Within r²SCAN molecular dynamics, the recoil ejection of Si2HF3 from the surface of Si(111) with an on-top H monolayer (one per top Si) plus an additional 2.6 HF per nm² (15.97 eV of recoil energy imparted along the outward normal to the entire Si₂HF₃ moiety, attached via 2 Si–Si bonds with its Si lying 2.96 Å beneath the topmost atom, 1.15 nm² simulation cell, 0 K, single run) is found to have a magnetic moment within the Si2HF3's atomic spheres (at 10.3 fs) of 0.00 μB, a magnetic moment within the Si2HF3's atomic spheres (at 20.8 fs) of 0.00 μB, a magnetic moment within the Si2HF3's atomic spheres (at 31.3 fs) of 0.00 μB, a magnetic moment within the Si2HF3's atomic spheres (at 41.8 fs) of 0.00 μB, a magnetic moment within the Si2HF3's atomic spheres (at 55.3 fs) of 0.40 μB and a magnetic moment within the Si2HF3's atomic spheres (at 67.3 fs) of 0.43 μB.